Au2MoO4(CO2) [P4_2/nnm] by r2SCAN+rVV10 -> mass density 4.47 g/cc, E_compound − E_competing phases 254 meV per atom, atomization energy per atom 4.87 eV/atom
Rb2KI2 [P3m1] by rev-vdW-DF2 -> mass density 2.78 g/cc, E_compound − E_competing phases 30 meV per atom, D(E_F) 0.21 per eV per atom
NbSn2Bi [Fmmm] by r2SCAN+rVV10 -> mass density 8.46 g/cc, E_compound − E_competing phases 183 meV per atom, atomization energy per atom 4.00 eV/atom, D(E_F) 0.55 per eV per atom
AgFeO(SeO3) [Pnma] by r2SCAN+U+rVV10 -> mass density 5.74 g/cc, E_compound − E_competing phases 127 meV per atom